crystal & symmetry & case & theory & remark & result \\
\hline
titanium & P6$_3$/mmc & freestanding nanowire (growth direction [2$\bar{1}$$\bar{1}$0], diameter 0.61 nm), periodic cell of 5 atoms, current parallel to the wire, at 300 K & DFT-r2SCAN & not checked against measurements; partly reconstructed from the ideal cut; magnetic here, unlike the bulk, perhaps spuriously; a lower magnetic state may have been missed & ballistic conductance (Fermi level shifted by -0.2 eV) 3.19 G₀; ballistic conductance (Fermi level shifted by -0.1 eV) 3.03 G₀; ballistic conductance (Fermi level shifted by +0.1 eV) 2.90 G₀; ballistic conductance (Fermi level shifted by +0.2 eV) 3.36 G₀ \\
TaC & Fm-3m & free-standing 1.27 nm diameter [110] nanowire, 36 atoms per repeat, as Ta18C18, 300 K, current along the wire & PBEsol + non-self-consistent spin-orbit coupling on rescaled r2SCAN geometries & not checked against measurements; functionals differ widely on its moments; its moments gain little, and may vanish with more k-points & ballistic conductance (Fermi level shifted by -0.2 eV) 7.57 G₀; ballistic conductance (Fermi level shifted by -0.1 eV) 7.62 G₀; ballistic conductance (Fermi level shifted by +0.1 eV) 6.10 G₀; ballistic conductance (Fermi level shifted by +0.2 eV) 6.23 G₀ \\
TiAl & P4/mmm & free-standing 1.01 nm diameter [100] nanowire, indices of the four-atom cell, 20 atoms per repeat, as Al10Ti10, 300 K, current along the wire & DFT-r2SCAN & not checked against measurements; magnetic here, unlike the bulk, perhaps spuriously & ballistic conductance 1.86 G₀; ballistic conductance per cross-sectional area 0.178 ×10¹⁵ S/m²; ratio to the bulk's ballistic conductance per area 0.209; ratio to the bulk's conductivity (at the same constant relaxation time) 0.0770; share of the ballistic conductance in the majority spin channel 64 % \\
ruthenium monosilicide & Pm$\bar{3}$m & freestanding nanowire (growth direction [110], diameter 0.96 nm), 24 atoms per unit cell, composition Ru$_{12}$Si$_{12}$, T = 300 K, transport along the wire axis & PBEsol on rescaled r2SCAN geometries & not checked against measurements & ballistic conductance 6.97 G₀; ballistic conductance per cross-sectional area 0.751 ×10¹⁵ S/m²; ratio to the bulk's ballistic conductance per area 1.66; ratio to the bulk's conductivity (at the same constant relaxation time) 0.888 \\
purple plague & Fm$\bar{3}$m & freestanding nanowire (growth direction [110], diameter 0.47 nm), 4 atoms per unit cell, composition Al$_3$Au, T = 300 K, transport along the wire axis & DFT-r2SCAN & not checked against measurements; partly reconstructed from the ideal cut & ballistic conductance (Fermi level shifted by -0.2 eV) 3.21 G₀; ballistic conductance (Fermi level shifted by -0.1 eV) 2.70 G₀; ballistic conductance (Fermi level shifted by +0.1 eV) 2.96 G₀; ballistic conductance (Fermi level shifted by +0.2 eV) 2.38 G₀ \\
tungsten carbide & P$\bar{6}$m2 & freestanding nanowire (growth direction [2$\bar{1}$$\bar{1}$0], diameter 1.86 nm), 76 atoms per unit cell, composition W$_{38}$C$_{38}$, T = 300 K, transport along the wire axis & PBEsol on rescaled r2SCAN geometries & not checked against measurements & ballistic conductance (Fermi level shifted by -0.2 eV) 14.5 G₀; ballistic conductance (Fermi level shifted by -0.1 eV) 16.3 G₀; ballistic conductance (Fermi level shifted by +0.1 eV) 15.4 G₀; ballistic conductance (Fermi level shifted by +0.2 eV) 15.3 G₀ \\
osmium monosilicide & Pm$\bar{3}$m & freestanding nanowire (growth direction [111], diameter 0.56 nm), 10 atoms per unit cell, composition Os$_5$Si$_5$, T = 300 K, transport along the wire axis & RPBE on rescaled r2SCAN geometries & not checked against measurements; partly reconstructed from the ideal cut; its moments gain little, and may vanish with more k-points & ballistic conductance 2.08 G₀; ballistic conductance per cross-sectional area 0.634 ×10¹⁵ S/m²; ratio to the bulk's ballistic conductance per area 1.28; ratio to the bulk's conductivity (at the same constant relaxation time) 0.343; share of the ballistic conductance in the majority spin channel 42 % \\
molybdenum & Im$\bar{3}$m & freestanding nanowire (growth direction [110], diameter 0.42 nm), periodic cell of 4 atoms, current parallel to the wire, at 300 K & DFT-r2SCAN & not checked against measurements & ballistic conductance (Fermi level shifted by -0.2 eV) 3.85 G₀; ballistic conductance (Fermi level shifted by -0.1 eV) 3.99 G₀; ballistic conductance (Fermi level shifted by +0.1 eV) 3.98 G₀; ballistic conductance (Fermi level shifted by +0.2 eV) 3.97 G₀ \\
palladium monosilicide & Pnma & freestanding nanowire (growth direction [100], diameter 0.73 nm), 16 atoms per unit cell, composition Pd$_8$Si$_8$, T = 300 K, transport along the wire axis & PBEsol on rescaled r2SCAN geometries & not checked against measurements; partly reconstructed from the ideal cut & ballistic conductance 3.64 G₀; ballistic conductance per cross-sectional area 0.674 ×10¹⁵ S/m²; ratio to the bulk's ballistic conductance per area 1.11; ratio to the bulk's conductivity (at the same constant relaxation time) 0.526 \\
zirconium disilicide & Cmcm & freestanding nanowire (growth direction [100], diameter 0.83 nm), 12 atoms per unit cell, composition Zr$_4$Si$_8$, T = 300 K, transport along the wire axis & PBEsol + non-self-consistent spin-orbit coupling on rescaled r2SCAN geometries & not checked against measurements; partly reconstructed from the ideal cut & ballistic conductance (Fermi level shifted by -0.2 eV) 1.85 G₀; ballistic conductance (Fermi level shifted by -0.1 eV) 2.06 G₀; ballistic conductance (Fermi level shifted by +0.1 eV) 2.30 G₀; ballistic conductance (Fermi level shifted by +0.2 eV) 3.06 G₀ \\
Nb3Al & Pm-3n & free-standing 0.83 nm diameter [100] nanowire, 16 atoms per repeat, as Al4Nb12, 300 K, current along the wire & PBEsol on rescaled r2SCAN geometries & not checked against measurements; very sensitive to the Fermi level & ballistic conductance (Fermi level shifted by -0.2 eV) 4.12 G₀; ballistic conductance (Fermi level shifted by -0.1 eV) 3.72 G₀; ballistic conductance (Fermi level shifted by +0.1 eV) 4.98 G₀; ballistic conductance (Fermi level shifted by +0.2 eV) 5.23 G₀ \\
niobium & Im$\bar{3}$m & freestanding nanowire (growth direction [100], diameter 0.46 nm), periodic cell of 3 atoms, current parallel to the wire, at 300 K & RPBE on rescaled r2SCAN geometries & not checked against measurements; functionals differ widely on its moments & ballistic conductance (Fermi level shifted by -0.2 eV) 3.97 G₀; ballistic conductance (Fermi level shifted by -0.1 eV) 3.99 G₀; ballistic conductance (Fermi level shifted by +0.1 eV) 2.99 G₀; ballistic conductance (Fermi level shifted by +0.2 eV) 2.42 G₀ \\